Computed values

We ran r²SCAN on interstitial O at the (9 -5 -4 -3)/(-3 8 -5 -7) asymmetric grain boundary (77°) of hcp Ru (site ranked 47 of 116 by stability with a machine-learned interatomic potential (1 = most stable), 1.09 solute atoms/nm²) and found that its shortest O-Ru contact is 1.93 Å, its net Bader charge of the O solute atom is -0.98 e and its atomic volume of the O solute (Voronoi) is 10.3 Å^3.